Computed values

We ran rSCAN on VGe (No. 198) and found that its density of states within about 0.2 eV of the Fermi level is 0.486 states/eV per atom.
When HgBe₃S₂Te₂ (No. 156) is calculated with r2SCAN+SOC, the density of states within about 0.2 eV of the Fermi level is 0.194 states/eV per atom.
We ran WC on TaW₅ (No. 65) and found that its density of states within about 0.2 eV of the Fermi level is 0.382 states/eV per atom.
When TaRh2In (Fm-3m) is calculated with LDA, the density of states within about 0.2 eV of the Fermi level is 1.081 states/eV per atom and the mean Fermi velocity is 2.333 10⁵ m/s.
When Tl₂At₃ (No. 141) is calculated with MVS (remark: doubtful: the k-mesh, or the interpolation on it, may be too coarse), the density of states within about 0.2 eV of the Fermi level is 0.123 states/eV per atom.
When CrNiIrPt (No. 47) is calculated with HSE06, the density of states within about 0.2 eV of the Fermi level is 0.559 states/eV per atom, the spin polarisation near the Fermi level is 8.88 % and the largest spin moment on one atom is 3.266 μB.
When In4AlN2As3 (R3m) is calculated with PBEsol, the density of states within about 0.2 eV of the Fermi level is 0.138 states/eV per atom.
We ran HSE06+D3(BJ) on NbSn2S6 (R-3) and found that its density of states within about 0.2 eV of the Fermi level is 0.199 states/eV per atom, its shear modulus (Hill average) is 27.85 GPa, its Young's modulus (Hill average) is 69.25 GPa, its elastic constant C11 is 143.3 GPa, its elastic constant C12 is 42.38 GPa and its elastic constant C13 is 15.88 GPa.
When YPdAs (P-6m2) is calculated with WC, the density of states within about 0.2 eV of the Fermi level is 0.402 states/eV per atom and the mean Fermi velocity is 4.867 10⁵ m/s.
We ran PBEsol on Sc2AlGa (P4/mmm) (on the lattice of Sc2ZnGa) and found that its density of states within about 0.2 eV of the Fermi level is 0.405 states/eV per atom, its mean Fermi velocity is 3.853 10⁵ m/s, its Drude plasma energy (mean over directions) is 3.545 eV, its Drude plasma energy (in the basal plane) is 3.532 eV, its Drude plasma energy (along c) is 3.571 eV and its resistivity times mean free path, ρλ (mean over directions) is 19.88 10⁻¹⁶ Ω m².
We ran r2SCAN+SOC on A15 niobium-germanium (No. 223) (+1.5% [110] uniaxial strain, lateral dimensions fixed) and found that its density of states within about 0.2 eV of the Fermi level is 1.309 states/eV per atom, its energy relative to the unstrained cell is 2.082 meV/atom and its uniaxial stress, positive in tension is 3.420 GPa.
When CuCo₃Pt₂ (No. 10) is calculated with TASK, the density of states within about 0.2 eV of the Fermi level is 0.789 states/eV per atom, the spin polarisation near the Fermi level is -72.49 % and the largest spin moment on one atom is 2.134 μB.
When β-molybdenum digermanide (No. 139) is calculated with WC, the density of states within about 0.2 eV of the Fermi level is 0.234 states/eV per atom and the mean Fermi velocity is 3.890 10⁵ m/s.
When ZrTiTe₄ (No. 10) is calculated with HSE06+D3(BJ), the density of states within about 0.2 eV of the Fermi level is 0.228 states/eV per atom.
We ran LDA on W₃Ta₂C₅ (No. 187) (lattice parameters set to W₃Mo₂C₅ values) and found that its density of states within about 0.2 eV of the Fermi level is 0.400 states/eV per atom.
When Sn₃Ge (No. 225) is calculated with SCAN+rVV10 (remark: doubtful: the k-mesh, or the interpolation on it, may be too coarse), the density of states within about 0.2 eV of the Fermi level is 0.481 states/eV per atom and the mean Fermi velocity is 13.48 10⁵ m/s.
When Zr₂VFe₃ (No. 166) (pressurized to 12 GPa) is calculated with optB88-vdW+SOC, the density of states within about 0.2 eV of the Fermi level is 1.125 states/eV per atom, the largest spin moment on one atom is 1.034 μB and the largest orbital moment on one atom, in size is 0.046 μB.
We ran r2SCAN on La₂Cu₂SbP (No. 187) (lattice parameters set to La₂Pt₂SbP values) and found that its density of states within about 0.2 eV of the Fermi level is 0.886 states/eV per atom, its Drude plasma energy (mean over directions) is 3.150 eV, its Drude plasma energy (in the basal plane) is 3.535 eV, its Drude plasma energy (along c) is 2.183 eV, its resistivity times mean free path, ρλ (mean over directions) is 15.78 10⁻¹⁶ Ω m² and its resistivity times mean free path, ρλ (in the basal plane) is 13.36 10⁻¹⁶ Ω m².
When Sc2TeS (P63/mmc) (-3.6% biaxial strain in the (0001) plane) is calculated with LDA, the density of states within about 0.2 eV of the Fermi level is 0.258 states/eV per atom, the energy relative to the unstrained cell is 26.96 meV/atom and the mean in-plane stress, positive in tension is -6.114 GPa.
We ran BLYP on Nb₈Pd (No. 139) and found that its density of states within about 0.2 eV of the Fermi level is 0.922 states/eV per atom.
We ran r2SCAN on La2Au (P-3m1) (on the lattice of La2Ir) and found that its density of states within about 0.2 eV of the Fermi level is 1.475 states/eV per atom, its Drude plasma energy (mean over directions) is 3.379 eV, its Drude plasma energy (along c) is 3.317 eV, its resistivity times mean free path, ρλ (in the basal plane) is 14.62 10⁻¹⁶ Ω m² and its resistivity times mean free path, ρλ (along c) is 14.72 10⁻¹⁶ Ω m².
We ran revTPSS on BaMgCd (P-6m2) and found that its density of states within about 0.2 eV of the Fermi level is 1.030 states/eV per atom and its mean Fermi velocity is 3.730 10⁵ m/s.
When Nb3Ru (Fm-3m) is calculated with rSCAN, the density of states within about 0.2 eV of the Fermi level is 0.538 states/eV per atom and the mean Fermi velocity is 5.406 10⁵ m/s.
When SbAlB2P4 (Pm) (on the lattice of GaAlB2P4) is calculated with GAM, the density of states within about 0.2 eV of the Fermi level is 0.270 states/eV per atom.
When SrY₃Zn₂ (No. 123) is calculated with SCAN+rVV10, the density of states within about 0.2 eV of the Fermi level is 1.302 states/eV per atom.
We ran PBEsol on CaTi₂Ir₂ (No. 139) and found that its density of states within about 0.2 eV of the Fermi level is 0.807 states/eV per atom, its shear modulus (Hill average) is 36.30 GPa, its Young's modulus (Hill average) is 100.2 GPa, its elastic constant C11 is 163.2 GPa, its elastic constant C12 is 128.0 GPa and its elastic constant C13 is 111.9 GPa.
We ran PBEsol on SrCuGa2Sn (Imm2) and found that its density of states within about 0.2 eV of the Fermi level is 0.365 states/eV per atom, its shear modulus (Hill average) is 25.92 GPa, its Young's modulus (Hill average) is 68.07 GPa, its Drude plasma energy (mean over directions) is 5.705 eV, its resistivity times mean free path, ρλ (mean over directions) is 13.30 10⁻¹⁶ Ω m² and its Poisson's ratio (Hill average) is 0.313.
When Ti2SiPTe2 (P-4m2) (on the lattice of Hf2SiPTe2) is calculated with HSE06+D3(BJ), the density of states within about 0.2 eV of the Fermi level is 0.246 states/eV per atom.
When VIrCo (No. 194) ((0001) biaxial strain, ε = +1.5%) is calculated with MS2, the density of states within about 0.2 eV of the Fermi level is 0.658 states/eV per atom.
When Cu₃BiS₄ (No. 121) is calculated with r2SCAN, the density of states within about 0.2 eV of the Fermi level is 0.611 states/eV per atom.
We ran LDA on NiSi2 (Fm-3m) and found that its density of states within about 0.2 eV of the Fermi level is 0.288 states/eV per atom and its mean Fermi velocity is 6.642 10⁵ m/s.
When Ru₃NiSi₂ (No. 115) is calculated with LDA, the density of states within about 0.2 eV of the Fermi level is 1.016 states/eV per atom.